DFT results

| Compound | Case | Method | Remark | Shortest bond from adsorbate Zn to surface W [Å] |
|---|---|---|---|---|
| ZnMe2 adsorbed on bare W(110) | coverage 0.88 per nm², intact | rev-vdW-DF2 | at best metastable, as a reacted form is lower in r2SCAN+rVV10 | 2.60 |